SnCd2Rb3F9 (space group P-3m1)
functional: r2SCAN shifted to the HSE06 gap
onset of direct absorption at 1 per μm: 4.26 eV
computed onset above band gap: 0.92 eV
onset of direct absorption at 10 per μm: 4.30 eV
direct absorption at 589 nm: 0.00 per μm
efficiency of an ideal solar cell 0.5 μm thick by direct absorption: 0.0 %

Ca2Si5N8 (space group Cc)
functional: r2SCAN shifted to the HSE06 gap
onset of direct absorption at 1 per μm: 5.40 eV
computed onset above band gap: 0.74 eV
onset of direct absorption at 10 per μm: 5.96 eV
direct absorption at 589 nm: 0.00 per μm
efficiency of an ideal solar cell 0.5 μm thick by direct absorption: 0.0 %

Ga3O3N (space group R-3m)
functional: r2SCAN shifted to the HSE06 gap
onset of direct absorption at 1 per μm: 4.17 eV
computed onset above band gap: 0.74 eV
onset of direct absorption at 10 per μm: 5.04 eV
direct absorption at 589 nm: 0.00 per μm
efficiency of an ideal solar cell 0.5 μm thick by direct absorption: 0.0 %

TlCdScF6 (space group Imma)
functional: r2SCAN shifted to the HSE06 gap
onset of direct absorption at 1 per μm: 6.28 eV
computed onset above band gap: 0.10 eV
onset of direct absorption at 10 per μm: 6.45 eV
direct absorption at 589 nm: 0.00 per μm
efficiency of an ideal solar cell 0.5 μm thick by direct absorption: 0.0 %